We ran PBE+D3(BJ) on a 2D slab of hexagonal GaSe (gallium monoselenide) (#187) (3-layer stack) and found that its electron affinity is 4.06 eV. When GaSe (phase not stated) is measured, the electron affinity is 3.35 eV. When the (10-10) surface of CaLiAs (P-62m) (6.2 Å film) is calculated with PBE, the electron affinity is 2.56 eV. We ran rev-vdW-DF2 on a 2D slab of β-zirconium(II) iodide (1L) and found that its electron affinity is 3.91 eV. When a (110) slab of half-Heusler ZrCoBi (4.4 Å thick) is calculated with r2SCAN, the electron affinity is 3.64 eV. We ran BLYP on a (0001) slab of trigonal ScAl2N3 (#164) (12.7 Å thick) and found that its electron affinity is 0.34 eV. When a (110) slab of thortveitite-type YPS (5.4 Å thick) is calculated with LDA, the electron affinity is 2.58 eV. When a (11-20) slab of rhombohedral ordered InP0.8Sb0.2 (#160) (6.4 Å thick) is calculated with PBEsol, the electron affinity is 4.62 eV. We ran PBE+D3 on a (11-20) slab of trigonal TlAlPAs (#156) (6.2 Å thick) and found that its electron affinity is 4.76 eV. When a (11-20) slab of rhombohedral LiSbO3 (lithium metaantimonate) (#148) (5.2 Å thick) is calculated with r2SCAN+D3(BJ), the electron affinity is 4.70 eV. We ran PBE on a (111) slab of diamond cubic elemental silicon (#227) (d_slab = 15.7 Å, hydrogen termination) and found that its electron affinity is 3.84 eV. When a sheet of BiSb3Te6 (Cm) (2 layers) is calculated with PBEsol+D3, the electron affinity is 4.33 eV. When a 2D slab of trigonal MoSeTe (#156) (2-layer stack) is calculated with rVV10 (remark: doubtful), the electron affinity is 4.93 eV.